* CdTiGa2 (space group P4/mmm, tetragonal): WC E_f -0.31 eV atom⁻¹
* KCdCrBr6 (space group P312): PBEsol E_f -1.14 eV atom⁻¹
* BePb3Te3S (space group R3m, rhombohedral): HSE06 (remark: doubtful: it includes the strain energy of another functional's geometry) E_f -0.35 eV atom⁻¹
* Pb2Zn6Se4Te3S (space group Fmm2, orthorhombic): HSE06 E_f -0.61 eV atom⁻¹
* Mo4Au3O12 (space group Im-3, cubic): PBEsol E_f -1.34 eV atom⁻¹
* SbAl3N2P2 (space group P3m1, trigonal): HSE06 (remark: doubtful: it includes the strain energy of another functional's geometry) E_f -0.42 eV atom⁻¹
* Ag2ScGaS4 (space group I-42m, tetragonal): r²SCAN E_f -0.94 eV atom⁻¹
* Sc2InS (space group R-3m): MACE-MPA-0 (machine-learned potential) E_f -1.17 eV atom⁻¹
* MgVCo4Ga2 (space group P4/mmm, tetragonal): PBEsol E_f -0.26 eV atom⁻¹
* MgMnH6 (space group P312): HSE06 (remark: not the ground state; doubtful: it includes the strain energy of another functional's geometry) E_f 0.19 eV atom⁻¹
* Ge3Si3N8 (space group R3): AM05 (remark: doubtful: it includes the strain energy of another functional's geometry) E_f -0.60 eV atom⁻¹
* MgCeNi2P2 (space group P-3m1): r²SCAN E_f -0.97 eV atom⁻¹
* C3H6Te (space group P21/c, monoclinic): r2SCAN+D4 E_f 0.03 eV atom⁻¹
* NbNi2Al3 (space group P4/mmm, tetragonal): HSE06 E_f -0.65 eV atom⁻¹
* Cu4CdSn (space group C2/m, monoclinic): PBEsol E_f 0.05 eV atom⁻¹
* TiVCSi (space group P-3m1, trigonal): PBEsol E_f -0.77 eV atom⁻¹
* VWSiC3 (space group P3m1, trigonal): mBEEF E_f 0.23 eV atom⁻¹
* Mg3MoO6 (space group R3, rhombohedral): PBEsol E_f -2.53 eV atom⁻¹
* ScHfTi2N4 (space group P2/m): WC (remark: doubtful: it includes the strain energy of another functional's geometry) E_f -2.22 eV atom⁻¹
* Ba2CaAs2 (space group Ibam, orthorhombic): MS0 (remark: doubtful: it includes the strain energy of another functional's geometry) E_f -1.23 eV atom⁻¹
* RhCo4 (space group I4/m): r²SCAN (remark: doubtful: it includes the strain energy of another functional's geometry) E_f 0.00 eV atom⁻¹
* TaNiGa2 (space group P4/mmm, tetragonal): r²SCAN E_f -0.27 eV atom⁻¹
* SrNiCuSi (space group P63mc): HSE06 (remark: doubtful: it includes the strain energy of another functional's geometry) E_f -0.39 eV atom⁻¹
* Sn2Pb2SSeTe2 (space group R3m, rhombohedral): PET-OMat-S (machine-learned potential) E_f -0.41 eV atom⁻¹